DFT results

DD-RSH-CAM gives substitutional Sn on the Ga site (Sn_{Ga}) in Ga2Se5 [I4/m, tetragonal] (1 out of 8) a calculated largest gap near E_F of 1.093 eV, a calculated energy gap between occupied and unoccupied states of 0.484 eV, a total spin moment m_s of the cell of 1 μ_B and a maximum atom-resolved spin moment of 0.179 μ_B.

DD-r2SCANH gives substitutional S on the Br site (S_{Br}) in NbOCl2Br [C2, monoclinic] (1 out of 6) (remark: doubtful) a calculated largest gap near E_F of 2.851 eV.

HSE06 gives substitutional Nb on the Ge site (Nb_{Ge}) (6-fold site) in titanite-type CaGe2O5 [C2/c, monoclinic] (1 out of 8) a calculated largest gap near E_F of 3.299 eV, a calculated energy gap between occupied and unoccupied states of 1.490 eV, a total spin moment m_s of the cell of 1 μ_B and a maximum atom-resolved spin moment of 0.535 μ_B.

HSE06 predicts that a neutral P-on-As antisite defect (P_{As}) (site 2 of 5) in Ga8P3As5 [Cm, monoclinic] (supercell size: 32 atoms) has a calculated largest gap near E_F of 1.893 eV and a calculated energy gap between occupied and unoccupied states of 1.893 eV.